DFT results

r2SCAN ΔSCF on r2SCAN+rVV10 geometries run on hydroxyl-terminated α-Al2O3(0001) at a bridging OH coverage of 15.3 nm⁻², F atom (in a molecule with no bond to the surface; bonded to H; accepting 2 H bonds from O, donating an H bond to O) of intact adsorbed HF, at a coverage of 0.73/nm² (remark: its lab check passed, but had no case like this) finished: core-level F 1s binding energy (from the vacuum level of the adsorbate-free surface, calibrated to one measured line) = 689.75 eV
DD-PBE0 on HSE06 geometries run on β-Ga2O3 (No. 12), Pb_Ga center, q = 0, S = 1/2, 6-fold coordinated Ga site with a mean O–Ga distance of 2.00 Å, approximate Cs symmetry (remark: this charge is never the stable one) finished: net spin on all the Ga atoms = 0.02 electrons, net spin on all the O atoms = 0.68 electrons, net spin on all the Pb atoms = 0.30 electrons
r2SCAN meta-GGA run on titanium silicide (Ti5Si3) (No. 193), Ca_Si center finished: magnetic moment of Ca = 0.12 μB, relaxation volume = 14.4 Å³, shortest Ca-Ti distance = 2.69 Å, shortest Ca-Si distance = 2.97 Å
DD-PBE0 on HSE06 geometries run on ordered Hf0.5Zr0.5O2 (No. 7), Al_Zr–C_O pair, polar orthorhombic phase, Hf and Zr in alternate (001) planes, charge 0, spin 1/2, on the O site with 1 Hf and 2 Zr at a mean 2.11 Å, about C1 symmetry, nucleus: Hf with 7 O at 2.09 to 2.24 Å, 3.11 Å from the atom with the most spin finished: net spin on the atom (in its Voronoi cell) = 0.008 electrons
r2SCAN meta-GGA run on Ge-I, Bi_Ge–N_Ge pair, experimental lattice constants, q = 0, C_3v point group finished: mean distance from N to 3 Ge neighbours (for the defect's N, 64-site cell, one k-point) = 1.964 Å, net spin moment = 0 μB
r2SCAN meta-GGA run on excess Al atom in non-crystalline Ge2As3Se5, in charge state +1, EF = (E_VBM + E_CBM)/2, averaged over the most favourable site per cell (remark: not checked against measurements; a learned potential made the glass; the guest binds to a flaw of the glass in some cells) finished: solution energy (against bulk Al) = -1.02 eV, solution energy (against a free Al atom) = -4.61 eV
ωB97M-V//ωB97X-D3(BJ) run on gas-phase dissociative electron attachment e⁻ + MoCl4(NCMe) → MoCl3(NCMe)⁻ (rearranged) + Cl, NCMe: acetonitrile (remark: not checked against measurements) finished: thermochemical threshold energy at 0 K = 0.85 eV
HSE06 hybrid DFT run on monoclinic HfO2, Ca_Hf–S_O pair, charge -1, spin 1/2, on the O site with 3 Hf at a mean 2.08 Å, about C1 symmetry, nucleus: Ca with 6 O at 2.19 to 2.40 Å and 1 S at 2.90 Å, part of the defect, 2.9 Å from the atom with the most spin (remark: this charge is never the stable one) finished: quadrupole coupling eQVzz/h of ⁴³Ca = -3.47 MHz, field-gradient asymmetry η = 0.61, net spin on the atom (in its Voronoi cell) = 0.018 electrons, net s spin on the atom (in its PAW sphere) = 0.001 electrons, net p spin on the atom (in its PAW sphere) = 0.001 electrons, net d spin on the atom (in its PAW sphere) = 0.006 electrons